- Sn adatom on Au(111): r2SCAN+rVV10 shortest adatom–Au bond length at the global-minimum site 2.70 Å, height above the topmost atom of the clean surface at the most stable adsorption site 2.08 Å, Bader charge in the ground-state adsorption site 0.70 e, Hirshfeld spin moment (absolute value) of the adsorbed atom at its global-minimum adsorption site 0.00 μ_B, E_hcp − E_fcc 0.091 eV